tetragonal Fe31PPd32 (I4/mmm, tetragonal) by r²SCAN → shear modulus μ 69 GPa, Young modulus 183 GPa
Bi2O7Os2 pyrochlore by r²SCAN → shear modulus μ 83 GPa, Young modulus 219 GPa
(010) fergusonite LuO4Ta surface (C2/c, monoclinic) by r²SCAN → ionisation energy 8.03 eV
(001) monoclinic AlGe3Pt4 surface (Pm, monoclinic) by r²SCAN → surface energy 1.39 J/m^2
SrAg8Al4 (I4/mmm) by r2SCAN+rVV10 → computed E_g 0.00 eV
Sr3Pt2Zn3 (Cmcm), (041) surface by r²SCAN → surface energy 0.59 J/m^2
Sr6GeO8 (Fm-3m) by r²SCAN → bulk modulus B 97 GPa
(010) orthorhombic Al2MgPt surface (Cmcm, orthorhombic) by r²SCAN → surface energy 1.11 J/m^2
triclinic Ba4O9Pt3 (P1, triclinic) by HSE → net magnetic moment μ 0.00 μB/atom
(100) cubic N8TaTi7 surface (Fm-3m, cubic) by r²SCAN (remark: on the Ti3TaN4 side of (100), O next to Ta, H to N) → r2SCAN energy of H2O fragments coadsorbed on neighboring sites -0.90 eV
Sr2AlNbO6 (Fm-3m), neutral Nb vacancy by r²SCAN → total magnetic moment change ΔM upon vacancy formation 1 μB
trigonal As2Bi4Se3 (P-3m1, trigonal), start: HSE06 by G₀W₀@HSE06 → min. E_g^dir (G0W0, HSE06 start) 0.47 eV, minimum direct gap minus fundamental gap (G0W0 on HSE06) 0.00 eV
SrCaAl4O8 (Imm2), neutral Al vacancy, Al-rich by r²SCAN → formation energy E_f 11.90 eV
tetragonal AuPd4 (I4/m, tetragonal) by r²SCAN → formation enthalpy -0.04 eV atom⁻¹
(001) monoclinic Ge5Te6 surface (C2, monoclinic) by r²SCAN (remark: may be polar) → surface energy 0.22 J/m^2
chalcopyrite P2SiZn (I-42d, tetragonal) by derived from HSE06, and from the study of doping limits (r2SCAN+rVV10, against HSE06's band edges) → doping-limit window width 2.10 eV